DFT results

Compound; Space group; Functional; C13 [GPa]; C33 [GPa]; C44 [GPa]; Poisson's ratio νH in the Hill approximation; Longitudinal sound speed in the polycrystalline material [km s⁻¹]; Transverse elastic wave velocity in the polycrystal [km s⁻¹]
LiPN2; I-42d, no. 122; PBEsol; 117.0; 204.7; 154.1; 0.211; 9.570; 5.794